Simulation summary

| compound | space group | system | method | remark | high-frequency dielectric constant with the band gap corrected to the HSE06 value | static dielectric constant ε0 with a scissor correction to the HSE06 gap |
|---|---|---|---|---|---|---|
| PdO₂ | P3̄m1 | carriers: electrons | PBEsol, with the gap widened to HSE06's | - | 7.3 | 9.8 |
| BaMg₂BiSb | P3m1 | carriers: electrons | PBEsol, with the gap widened to HSE06's | - | 10.9 | 18.2 |
| TlDySe₂ | R3̄m | - | PBEsol, with the gap widened to HSE06's | 4f levels left out | 7.6 | 25.4 |
| rutile GeO₂ | P4₂/mnm | carriers: electrons | PBEsol, with the gap widened to HSE06's | - | 3.9 | 14.0 |